Computed values

At the LAK on r²SCAN geometries level, an O atom (bonded to 1 In and 3 Zn; 3.00 Å from the defect) at interstitial H (charge -1; as H on metal; nearest metals Zn at 1.7 Å, Zn at 1.7 Å, Ga at 2.2 Å, In at 2.8 Å and In at 3.0 Å) in amorphous InGaZnO4 (remark: such values missed their lab check; a learned potential made the glass; usually not the lowest form at this charge) shows a ¹⁷O C_Q of -1.03 MHz.